Computed values

| Formula | System | Functional | Remark | Result |
|---|---|---|---|---|
| aqueous-phase peracetic acid oxidation of the Si-Ge bond in a Si(GeH₃)₂F-GeH₃ cluster representing SiGe | 1 M etchant, +3 explicit H2O, multi-step oxidation | ωB97M-V/SMD//B3LYP-D4 | this method missed its lab check | Gibbs energy of the reactant complex relative to the separated reactants (25 °C) 19.2 kJ/mol; Gibbs energy of the intermediate relative to the separated reactants (adduct, 25 °C) 46.9 kJ/mol; Gibbs energy of the second transition state relative to the separated reactants (Ge-O forms, Si-Ge breaks, O-O breaks and 2 H transfers, 25 °C) 80.7 kJ/mol; Gibbs energy of the product complex relative to the separated reactants (25 °C) -435.1 kJ/mol |
| aqueous cleavage of the B-O bond of B(OH)2-OSi(OH)3 (a cluster model of borosilicate glass) by HF with acetic acid | 3 additional explicit water molecules, 1 M preassociated etchant, associative pathway | r2SCAN-D4/SMD//B3LYP-D4 | this method missed its lab check | Gibbs energy of the reactant complex relative to the separated reactants (25 °C) 5.8 kJ/mol; Gibbs energy of the first transition state relative to the separated reactants (B-F forms, 25 °C) 31.8 kJ/mol; Gibbs energy of the first intermediate relative to the separated reactants (adduct, 25 °C) 14.0 kJ/mol; Gibbs energy of the second intermediate relative to the separated reactants (adduct, 25 °C) 1.5 kJ/mol; Gibbs energy of the third transition state relative to the separated reactants (2 H transfers, 25 °C) 10.4 kJ/mol; Gibbs energy of the third intermediate relative to the separated reactants (adduct, 25 °C) 20.3 kJ/mol |
| hydrolytic cleavage by H₃O⁺(aq) of the Si–O bond in Si(NHSiH₃)(OSiH₃)(OH)-OSiH₃ (a molecular model of SiO_xN_y) | extra explicit waters: 3, etchant: 1 M, mechanism: associative | r2SCAN-D4/SMD//B3LYP-D4 | this method missed its lab check | Gibbs energy of the reactant complex relative to the separated reactants (25 °C) 28.0 kJ/mol; Gibbs energy of the first transition state relative to the separated reactants (Si-O forms, 25 °C) 48.4 kJ/mol; Gibbs energy of the first intermediate relative to the separated reactants (adduct, 25 °C) 30.6 kJ/mol; Gibbs energy of the second intermediate relative to the separated reactants (adduct, 25 °C) 34.9 kJ/mol; Gibbs energy of the third transition state relative to the separated reactants (H transfer, 25 °C) 42.8 kJ/mol; Gibbs energy of the third intermediate relative to the separated reactants (adduct, 25 °C) 47.4 kJ/mol |
| the aqueous cleavage of the Si-Cl bond of Si(SiH3)3-Cl (a cluster model of silicon after a halogen's etch) by HF2⁻ | 3 further explicit waters, etchant at 1 mol/L, direct path with no adduct | PBE0-D3(BJ)/SMD//B3LYP-D4 | this method missed its lab check | Gibbs energy of the reactant complex relative to the separated reactants (25 °C) 28.3 kJ/mol; Gibbs energy of the product complex relative to the separated reactants (25 °C) -16.9 kJ/mol |
| aqueous Si-O scission with the HF/H₃O⁺ pair as the etchant (Si(OH)₂F-OSiH₃ cluster for SiO₂) | 3 additional explicit water molecules, 1 M preassociated etchant, associative pathway | DLPNO-CCSD(T)/CBS//B3LYP-D4 plus ωB97M-V/SMD solvation | this method missed its lab check | Gibbs energy of the reactant complex relative to the separated reactants (25 °C) 26.4 kJ/mol; Gibbs energy of the first transition state relative to the separated reactants (Si-F forms and H transfer, 25 °C) 60.2 kJ/mol; Gibbs energy of the first intermediate relative to the separated reactants (adduct, 25 °C) 34.9 kJ/mol; Gibbs energy of the second intermediate relative to the separated reactants (adduct, 25 °C) 32.2 kJ/mol; Gibbs energy of the third transition state relative to the separated reactants (Si-O breaks, 25 °C) 40.4 kJ/mol; Gibbs energy of the product complex relative to the separated reactants (25 °C) 16.3 kJ/mol |
| the aqueous cleavage of the Si-N bond of Si(NHSiH3)2(NH2)-NHSiH3 (a cluster model of silicon nitride) by HF with H3O⁺ | 3 further explicit waters, etchant at 1 mol/L, its parts already together, associative path | LC-ωPBE-D3(BJ)/SMD//B3LYP-D4 | this method missed its lab check | Gibbs energy of the reactant complex relative to the separated reactants (25 °C) -27.1 kJ/mol; Gibbs energy of the first transition state relative to the separated reactants (Si-F forms and 3 H transfers, 25 °C) -4.9 kJ/mol; Gibbs energy of the first intermediate relative to the separated reactants (adduct, 25 °C) -52.6 kJ/mol; Gibbs energy of the second intermediate relative to the separated reactants (adduct, 25 °C) -75.6 kJ/mol; Gibbs energy of the third transition state relative to the separated reactants (Si-N breaks, 25 °C) -41.0 kJ/mol; Gibbs energy of the product complex relative to the separated reactants (25 °C) -103.1 kJ/mol |
| aqueous cleavage of the Si-H bond of SiH(SiH3)2-H (a cluster model of silicon) by HF with acetic acid | 3 additional explicit water molecules, 1 M preassociated etchant, associative pathway | r2SCAN-D4/SMD//B3LYP-D4 | this method missed its lab check | Gibbs energy of the reactant complex relative to the separated reactants (25 °C) 31.6 kJ/mol; Gibbs energy of the intermediate relative to the separated reactants (adduct, 25 °C) 79.6 kJ/mol; Gibbs energy of the product complex relative to the separated reactants (25 °C) -25.0 kJ/mol |
| the aqueous cleavage of the Si-Cl bond of Si(OH)3-Cl by HF | 3 further explicit waters, etchant at 1 mol/L, direct path with no adduct | PBE0-D3(BJ)/SMD//B3LYP-D4 | this method missed its lab check | Gibbs energy of the reactant complex relative to the separated reactants (25 °C) 12.7 kJ/mol; Gibbs energy of the transition state relative to the separated reactants (Si-F forms, Si-Cl breaks and 2 H transfers, 25 °C) 49.0 kJ/mol; Gibbs energy of the product complex relative to the separated reactants (25 °C) -35.1 kJ/mol |
| the aqueous cleavage of the Si-O bond of Si(OH)F2-OSiH3 (a cluster model of SiO2) by HF | 3 further explicit waters, etchant at 1 mol/L, associative path | LC-ωPBE-D3(BJ)/SMD//B3LYP-D4 | this method missed its lab check | Gibbs energy of the reactant complex relative to the separated reactants (25 °C) 18.5 kJ/mol; Gibbs energy of the first transition state relative to the separated reactants (Si-F forms and 2 H transfers, 25 °C) 38.4 kJ/mol; Gibbs energy of the first intermediate relative to the separated reactants (adduct, 25 °C) 10.8 kJ/mol; Gibbs energy of the second intermediate relative to the separated reactants (adduct, 25 °C) 30.8 kJ/mol; Gibbs energy of the third transition state relative to the separated reactants (Si-O breaks, 25 °C) 36.8 kJ/mol; Gibbs energy of the product complex relative to the separated reactants (25 °C) 22.7 kJ/mol |
| the aqueous cleavage of the Si-O bond of Si(OSiH3)2Cl-OSiH3 (a cluster model of SiO2) by HF2⁻ | 3 further explicit waters, etchant at 1 mol/L, associative path | r2SCAN-D4/SMD//B3LYP-D4 | this method missed its lab check | Gibbs energy of the reactant complex relative to the separated reactants (25 °C) 30.9 kJ/mol; Gibbs energy of the first transition state relative to the separated reactants (Si-F forms, 25 °C) 36.4 kJ/mol; Gibbs energy of the first intermediate relative to the separated reactants (adduct, 25 °C) 13.3 kJ/mol; Gibbs energy of the second intermediate relative to the separated reactants (adduct, 25 °C) 32.8 kJ/mol; Gibbs energy of the third transition state relative to the separated reactants (Si-O breaks, 25 °C) 46.7 kJ/mol; Gibbs energy of the product complex relative to the separated reactants (25 °C) -6.3 kJ/mol |
| Ge–Ge oxidation in GeH(GeH₃)₂–GeH₃ (Ge cluster model) by CH3CO3H(aq) | single-step oxidation in 1 M etchant, 3 extra water molecules treated explicitly | ωB97M-V/C-PCM//B3LYP-D4 | this method missed its lab check | Gibbs energy of the reactant complex relative to the separated reactants (25 °C) 40.7 kJ/mol; Gibbs energy of the product complex relative to the separated reactants (25 °C) -306.6 kJ/mol |
| aqueous cleavage of the Si-O bond of Si(OH)3-OSO2OH (a cluster model of SiO2 in sulfuric acid) by OH⁻ | extra explicit waters: 3, etchant: 1 M, mechanism: associative | ωB97M-V/C-PCM//B3LYP-D4 | this method missed its lab check | Gibbs energy of the reactant complex relative to the separated reactants (25 °C) -142.6 kJ/mol; Gibbs energy of the first transition state relative to the separated reactants (Si-O forms, 25 °C) -104.2 kJ/mol; Gibbs energy of the intermediate relative to the separated reactants (adduct, 25 °C) -110.8 kJ/mol; Gibbs energy of the second transition state relative to the separated reactants (Si-O breaks and 2 H transfers, 25 °C) -93.4 kJ/mol; Gibbs energy of the product complex relative to the separated reactants (25 °C) -148.8 kJ/mol |